OH-terminated amorphous SiO2 (4.1 OH nm⁻²), surface O atom (bonded to Si, and to Si of the adsorbate; 0.4 Å below the adsorbate-free surface's top heavy atom) beside the adsorbed product of the step O-SiHCl2* + H2O → O-SiHCl(OH)* + HCl (earlier: SiHCl3 binds at O-H and loses Cl as HCl), adsorbate coverage of 0.69 per nm² by PBEsol ΔSCF on r2SCAN+rVV10 geometries (remark: its lab check passed, but had no case like this; one small patch, and a learned potential made the glass; the surface is metastable, as it has a lower form; the product may have lower forms) => EB(O 1s) (adsorbate-free surface E_vac = 0, calibrated to one experimental line) 538.27 eV, EB(O 1s) − EB(substrate O 1s) 0.10 eV
OH-terminated amorphous Al2O3 (7.2 OH nm⁻²), surface O atom (bonded to H and Al, and to Al of the adsorbate; 0.1 Å below the adsorbate-free surface's top heavy atom) beside intact adsorbed AlMe3, adsorbate coverage of 0.90 per nm² by PBEsol ΔSCF on r2SCAN+rVV10 geometries (remark: its lab check passed, but had no case like this; one small patch, and a learned potential made the glass; the surface is metastable, as it has a lower form; at best metastable, as a reacted form is lower; a bond of the surface opens) => EB(O 1s) (adsorbate-free surface E_vac = 0, calibrated to one experimental line) 537.55 eV, EB(O 1s) − EB(substrate O 1s) 1.51 eV